Task: estimate the DFT (r2SCAN) result for the (103) face of tetragonal VW2Si6 [I4/mmm].
Answer: surface formation energy 2.35 J/m^2

Task: estimate the hybrid DFT (HSE06) result for trigonal LiCa5Mg9P9S [P3m1].
Answer: net magnetic moment μ 0.00 μB per atom

Q: What does hybrid DFT (HSE06) give for trigonal Tl2SrTe2 [P-3m1]?
A: The calculated energy gap is 1.34 eV.

Q: What does DFT (r2SCAN) give for the (211) face of tetragonal Ga4SnSb3 [I-42m]?
A: The surface formation energy is 0.62 J/m^2.

Q: What does hybrid DFT (HSE06) give for α-GeTe?
A: The hole Fermi surface complexity factor (HSE06) is 9.3, the HSE06 hole effective mass along the lightest direction is 0.20 m_0, the largest principal hole effective mass (HSE06) is 0.32 m_0, the minimum vertical separation between the two highest valence bands near the VBM (HSE06) is 1.52 eV, the assured hole Fermi surface complexity factor (HSE06) is 9.3 and the assured DOS mass md* for holes from HSE06 is 0.99 m_0.

Q: What does DFT (r2SCAN) give for trigonal Ce2Lu10Pt3Al2Sn7O42 [P-3m1]?
A: The volume is 12.1 Å3/atom.

Task: estimate the derived from AMSET without the carriers' screening of phonons (r2SCAN's bands fitted to HSE06's, with spin-orbit coupling), and from the phonons' Boltzmann equation (r2SCAN) result for Li6LaAs3 [R-3m] (temperature: 900, bands: hse06, carriers: electrons, doping: 19).
Answer: maximum n-type thermoelectric figure of merit at 900 K (κL scaled from 300 K) 1.01

Q: What does DFT (r2SCAN) give for rhombohedral OsIr3Al4 [R-3m]?
A: The net magnetic moment μ is 0.00 μB per atom.

Task: estimate the r2SCAN+rVV10 result for the (100) face of tetragonal LiGa2SbTe2 [I-4m2].
Answer: surface formation energy 0.54 J/m^2

Q: What does DFT (r2SCAN) give for monoclinic Zr3TaO3NS4 [C2/m]?
A: The volume is 17.1 Å3/atom.

Q: What does DFT (r2SCAN) give for the (01-16) face of trigonal Sr3Mg2CdZn3Sb6 [P3m1] (remark: perhaps lowered by a distortion)?
A: The surface formation energy is 0.50 J/m^2.

Task: estimate the DFT (r2SCAN) result for NaBa2CoN2 [P42/mnm].
Answer: D_calc 4.89 g/cm³, E_compound − E_competing phases 43 meV per atom and E_coh 3.70 eV atom⁻¹

Task: estimate the Meep, on r2SCAN with the gap of HSE06 result for triclinic Pb3Ti4SnW4O24 [P1].
Answer: zone efficiency of a planar lens at 532 nm 68 %

Task: estimate the Boltzmann equation in r2SCAN+U result for Bi2CuO4 [P4/ncc] (remark: without scattering by spins).
Answer: lattice thermal conductivity anisotropy κ_max/κ_min at 300 K (r2SCAN+U, BTE) 1.23, r2SCAN+U BTE phonon thermal conductivity κph in the direction of poorest heat conduction at 300 K 4.64 W/m·K and isotropically averaged lattice contribution to the thermal conductivity at 300 K (DFT+U, r2SCAN functional) 4.99 W/m·K

Task: estimate the r2SCAN+U result for monoclinic KCoMn2O6 [C2/m] (remark: the magnetic order is undecided).
Answer: net magnetic moment μ 0.60 μB per atom

Q: What does r2SCAN+rVV10 give for orthorhombic ordered Hg0.25Zn0.75Se [Pmn21]?
A: The net magnetic moment μ is 0.00 μB per atom.